r2SCAN+rVV10 with HSE06 band edges predicts that the R3m BaTiO3 (11-20)/F-43m GaP (110) interface has a valence-band edge of BaTiO3 above that of GaP of -3.33 eV and a conduction-band edge of BaTiO3 above that of GaP of -1.87 eV.

r2SCAN+rVV10 with HSE06 band edges predicts that the Aea2 Si2CN4 (100)/Pnma GeSe (100) interface has a valence-band edge of Si2CN4 above that of GeSe of -1.83 eV and a conduction-band edge of Si2CN4 above that of GeSe of 2.60 eV.